{"compound": "CoGa2", "space_group": "I4/mmm", "system": "(100) face, d_slab = 4.0 Å", "method": "HSE06", "remark": "doubtful: it includes the strain energy of another functional's geometry", "surface formation energy [J/m^2]": 1.28}
{"compound": "ordered Rb2S0.5Se0.5", "space_group": "P4/mmm", "system": "(101) face, d_slab = 13.5 Å", "method": "HISS", "valence band maximum below the vacuum level [eV]": 3.67}
{"compound": "PbCo2F6", "space_group": "P-31m", "system": "neutral lead self-interstitial, 27-atom supercell", "method": "HSE06", "remark": "doubtful: the result may owe much to the strain of another method's geometry", "calculated max. energy gap near E_F [eV]": 2.458, "calculated energy gap between occupied and unoccupied states [eV]": 1.570}
{"compound": "Lu3Sb3TeO12", "space_group": "P1", "method": "SOGGA11", "remark": "doubtful: it includes the strain energy of another functional's geometry", "mixing energy relative to Sb6TeO12 and Lu6TeO12 in the R-3 structure [meV/atom]": 63.76}
{"compound": "ZrNb3CN3", "space_group": "P3m1", "system": "(11-20) surface, 4.6 Å film", "method": "MS-B86bl", "remark": "doubtful: it includes the strain energy of another functional's geometry", "surface formation energy [J/m^2]": 2.58}
{"compound": "HfCo2Al5", "space_group": "I4/mmm", "system": "substitutional manganese impurity at the cobalt site, 1 out of 8", "method": "PBEsol", "substitution energy [eV]": 1.06}
{"compound": "VNbO4", "space_group": "Pmma", "system": "substitutional cobalt impurity at the vanadium site, 1 out of 4", "method": "optB88-vdW", "remark": "doubtful: it includes the strain energy of another functional's geometry", "substitution energy [eV]": 3.41}
{"compound": "ordered In0.75Ga0.25P0.25Sb0.75", "space_group": "R3m", "method": "PBEsol", "electronic density of states near the Fermi level (within about 0.4 eV) [states/eV per atom]": 0.067}
{"compound": "RbSrSb", "space_group": "P4/nmm", "system": "(100) surface, 11.2 Å film", "method": "HSE06", "valence band maximum below the vacuum level [eV]": 3.29}
{"compound": "Co5Al3Ga3", "space_group": "Imm2", "method": "r2SCAN", "mass density [g cm⁻³]": 7.272, "mean NN distance [Å]": 2.424, "lattice parameter a [Å]": 4.004, "cell length b [Å]": 11.98, "lattice parameter c [Å]": 5.566, "mean nearest-neighbour (NN) distance of gallium for a coordination number of 12 [Å]": 2.607}
{"compound": "Ba2MgAu4Ge3", "space_group": "P-4m2", "system": "neutral gold-on-germanium antisite (4-fold site), 30-atom supercell", "method": "HSE06", "electronic density of states near the Fermi level (within about 0.4 eV) [states/eV per atom]": 0.402}
{"compound": "SrMgZn2F8", "space_group": "Cmmm", "system": "(010) face, d_slab = 7.0 Å", "method": "MACE-MPA-0 (machine-learned potential)", "surface formation energy [J/m^2]": 0.37}
{"compound": "ordered CdS0.2Te0.8", "space_group": "Cm", "system": "substitutional arsenic impurity at the tellurium site (site 4 of 4), 1 out of 12", "method": "PET-MAD-S 1.6 (machine-learned potential)", "substitution energy [eV]": 1.17}
{"compound": "Zr2TiRuN4", "space_group": "P2_1/m", "system": "(010) face, d_slab = 8.0 Å", "method": "PBEsol", "vacuum work function [eV]": 3.41}
{"compound": "CdHg2Se2Te", "space_group": "Cmc21", "system": "(100) surface, 6.6 Å film", "method": "HISS", "remark": "doubtful: it includes the strain energy of another functional's geometry", "surface formation energy [J/m^2]": 0.16}
{"compound": "CaBiBS4", "space_group": "C2/m", "system": "2D slab, thickness 1 layer", "method": "GLLB-SC", "conduction-band effective mass [m0]": 0.41}
{"compound": "Lu3NbO7", "space_group": "Cmcm", "method": "SevenNet-0 (machine-learned potential)", "enthalpy of formation [eV/atom]": -3.34}
{"compound": "Al4Ti3C6", "space_group": "R-3m", "system": "neutral titanium vacancy (site 1 of 2), vs. pure elements, 52 atoms/cell", "method": "PET-OMAD-S (machine-learned potential)", "defect formation energy [eV]": 8.65}
{"compound": "SnPtO4", "space_group": "I41md", "system": "(110) surface, 6.9 Å film", "method": "HISS+SOC", "calculated minimum direct energy gap [eV]": 2.595}
{"compound": "Ta2NbWS8", "space_group": "Pmm2", "method": "HSE06+D3(BJ)", "electronic density of states near the Fermi level (within about 0.4 eV) [states/eV per atom]": 0.389}
{"compound": "RuFeP4", "space_group": "P2/m", "system": "(110) face, d_slab = 9.7 Å", "method": "HISS", "calculated minimum direct energy gap [eV]": 0.420}
{"compound": "ordered Cd0.4Hg0.2Zn0.4S", "space_group": "Cm", "method": "HISS", "calculated max. energy gap near E_F [eV]": 2.418, "calculated energy gap between occupied and unoccupied states [eV]": 2.418}
{"compound": "ZnP2", "space_group": "Pna2_1", "system": "(100) face, d_slab = 9.2 Å", "method": "MACE-MPA-0 (machine-learned potential)", "surface formation energy [J/m^2]": 0.58}
{"compound": "RuCo2CuAl4", "space_group": "I4/mmm", "system": "(100) surface, 7.9 Å film", "method": "HSE06", "remark": "doubtful", "vacuum work function [eV]": 4.90}